First-principles data

With ωB97M-V//r2SCAN+rVV10, we obtain for the reaction O-SiH3* + O3 → O-SiH2(OOOH)* (oxidant's insertion; following O-H* + SiH3(NiPr2) → O-SiH3* + HNiPr2; the grafted Si is bonded to one O of the surface) on α-cristobalite SiO2(101) with 4.9 single silanols per nm² (1.63 nm² cell) (remark: not checked against measurements) an E<sub>ads</sub> before reaction (negative = bound) of -0.25 eV and an E<sub>rxn</sub> (product vs. separated reactants) of -4.21 eV. Calculations on the etch step Cl2(g) → Cl (held as an anion, near the surface but with no covalent bond to it) + Cl (on the site's own Si and its neighbour Si), with the surface's Si-Si parted (the first reaction of Cl2 near the Si-Si back bond of (*Si)2(*SiCl)SiCl) on Cl-terminated Si(100)-(2×1), one Cl per dimer atom (cell area 1.18 nm²) with rev-vdW-DF2//r2SCAN+rVV10 (remark: not checked against measurements) yield an E<sub>ads</sub> before reaction (negative = bound) of -0.16 eV and a product energy with respect to the separated reactants of -0.22 eV.